DFT results

Within HSE06, In3PAsSb (Pm) (-2.4% uniaxial deformation along [100]) is found to have an absorption edge at α = 10 μm⁻¹ of 1.950 eV, a R(589 nm) of 36.39 %, a refractive index at 589 nm of 3.927, a refractive index at 193 nm of 1.216 and an extinction coefficient κ (λ = 193 nm) of 2.503.

Within PET-OMat-S (machine-learned potential), Ga2AlAs3 (I-4m2) (under biaxial strain of +1.2% in the (001) plane) is found to have a minimum optical phonon frequency ω_min at the Γ point (imaginary modes negative) of 74.50 cm⁻¹.

Pb2SnTiO6 (P4/mmm) was studied in r2SCAN, where its directional harmonic mean hole mass ⟨1/m_h*⟩⁻¹ equals 0.516 m₀.

Within HSE03, NaSrHgBi (F-43m) (biaxially strained by -4.5% in the (001) plane, cell otherwise fixed) is found to have an effective mass of electrons of 0.22 m₀.

SeO2 (P42/mbc) (-3.6% uniaxial strain along [100]) was studied in evGW0@r2SCAN, where its absorption edge at α = 10 μm⁻¹ equals 6.008 eV, its R(589 nm) equals 10.66 %, its refractive index at 589 nm equals 1.969, its extinction coefficient κ (λ = 589 nm) equals 0.000, its refractive index at 193 nm equals 2.955 and its extinction coefficient κ (λ = 193 nm) equals 0.560. Experimentally, unstrained SeO2 (P42/mbc) has a refractive index of 1.76 (at 589 nm).

Cd2Hg6S5Se3 (P3m1) was studied in r2SCAN (remark: doubtful), where its heat of formation equals -0.35 eV per atom.

Within r2SCAN, La3IrNi2Pb3 (P-62m) (-1.5% biaxial strain in the (0001) plane) is found to have a volume of 23.2 Å³ per atom.

C10H14O4Pt (P-1) (at a pressure of 2 GPa) was studied in rVV10 (remark: without LO-TO splitting), where its maximum zone-center phonon frequency (no LO-TO splitting) equals 3133 cm⁻¹.

Within MS1, Mg3La3Pt2Pd (P-62m) is found to have a mean density of states in a window of roughly ±0.2 eV centred on E_F of 0.709 states/eV per atom.

URhIn (P-62m) was studied in PBEsol, where its heat of formation equals -0.21 eV per atom.

chromium(VI) fluoride (R-3) (under biaxial strain of +0.75% in the (11-20) plane) was studied in rev-vdW-DF2 (remark: doubtful: two programs disagree under rev-vdW-DF2), where its volume equals 12.8 Å³ per atom.

ZrAuF6 (Fm-3m) was studied in PET-MAD-S 1.6 (machine-learned potential), where its minimum optical phonon frequency ω_min at the Γ point (imaginary modes negative) equals -58.31 cm⁻¹.

Within r2SCAN, Sc2Ni6B (Fm-3m) (+1.6% uniaxial deformation along [110]) is found to have a mean density of states in a window of roughly ±0.2 eV centred on E_F of 0.627 states/eV per atom, an E_strained − E_unstrained of -0.607 meV per atom and a uniaxial stress σ (positive in tension) of 0.165 GPa.

Within PBEsol, NaTaO2 (P63/mmc) (remark: without LO-TO splitting) is found to have a maximum zone-center phonon frequency (no LO-TO splitting) of 659 cm⁻¹.

ordered Pb2MgSe2.5Te0.5 (P-3m1) was studied in HSE06, where its calculated min. direct gap equals 0.894 eV and its directional harmonic mean hole mass ⟨1/m_h*⟩⁻¹ equals 0.166 m₀.

Au2MgGeS4 (Pmn21) was studied in r2SCAN, where its volume equals 22.5 Å³ per atom.

PtAgIr6 (P4/mmm) was studied in SevenNet-0 (machine-learned potential), where its K_0 equals 313 GPa.

Within GLLB-SC, spinel cadmium gallium oxide (at a pressure of 4 GPa) (remark: doubtful) is found to have a directional harmonic mean hole mass ⟨1/m_h*⟩⁻¹ of 1.772 m₀.

Within PBEsol, CaPdGe (P21/c) (remark: without LO-TO splitting) is found to have a maximum zone-center phonon frequency (no LO-TO splitting) of 249 cm⁻¹.

Ba2Al3FeO8 (P3) was studied in PBEsol, where its minimum optical phonon frequency ω_min at the Γ point (imaginary modes negative) equals -26.94 cm⁻¹.

Within OFR2, Au3Mg (I4/mmm) (+2% strain along [001], no Poisson relaxation) is found to have a mean density of states in a window of roughly ±0.2 eV centred on E_F of 0.299 states/eV per atom, an avg. Fermi velocity v_F of 11.37 10⁵ m/s, an E_strained − E_unstrained of 3.341 meV per atom and a uniaxial stress σ (positive in tension) of 3.139 GPa.

K2BaMnV2O8 (P-3m1) (under biaxial strain of +1% in the (11-20) plane) was studied in PBEsol (remark: doubtful), where its directional harmonic mean hole mass ⟨1/m_h*⟩⁻¹ equals 6.938 m₀.

Within r2SCAN, CuSnF6 (P-31c) is found to have a heat of formation of -2.34 eV per atom.

HfSi3C4 (P-43m) (Imm2 order with 50% unlike pairs) was studied in M06-HF, where its calculated VBM–CBM gap equals 7.17 eV.